First-principles data

amorphous In-Zn oxide (In:Zn = 1:2), O atom (neighbours Zn at 1.86 Å (which has 3 O), Zn at 1.90 Å (4 O), Zn at 1.94 Å (4 O); 3.28 Å from the defect) at an O vacancy (charge 0; the missing O was bonded to 1 In and 3 Zn; nearest metals In at 1.3 Å, Zn at 1.7 Å, Zn at 2.4 Å, Zn at 2.6 Å and Zn at 3.5 Å); r2SCAN with a full core hole (remark: such values missed their lab check; a learned potential made the glass); shift of the onset of the O K-edge absorption (relative to the same atom without the defect): -0.61 eV; shift of the centroid of the O K-edge absorption (relative to the same atom without the defect): 0.37 eV
non-crystalline In–Ga–Zn oxide with [In]:[Ga]:[Zn] = 1:4:1, O atom (neighbours Ga at 1.87 Å (which has 4 O), Ga at 1.92 Å (4 O), Ga at 2.12 Å (5 O); 3.95 Å from the defect) at an O vacancy (charge +2; the missing O was bonded to 1 In and 2 Ga; nearest metals Ga at 2.4 Å, In at 2.5 Å, Ga at 2.9 Å, Ga at 2.9 Å and Ga at 3.3 Å); LAK with a full core hole on r2SCAN geometries (remark: such values missed their lab check; a learned potential made the glass); shift of the onset of the O K-edge absorption (relative to the same atom without the defect): -0.77 eV; shift of the centroid of the O K-edge absorption (relative to the same atom without the defect): -0.25 eV